crystal, system, theory, remark, result
copper substituted for silicon at the (114)[1-10] symmetrical tilt grain boundary in C11b-structured WSi2, "Si substitutional site, 0.2 Å off the boundary plane, 1 solute/0.82 nm²", r2SCAN meta-GGA, not checked against measurements, E_seg relative to a substitutional site in bulk WSi2 (negative if bound) -0.94 eV
P substituting for Si at the tetragonal WSi2(110)/N-terminated TiN(111) coincidence interface, "one solute per 0.71 nm² of interface, lattice-matched at 4:9 surface cells with a 0.2° twist, mismatch strain of 1.2% and 0.4% taken up by TiN", DFT (PBEsol), "not checked against measurements; an idealized interface, with no sites tried inside the TiN", "minimum segregation energy over all sites, relative to a substitutional site in bulk WSi2 (negative if bound) -0.69 eV"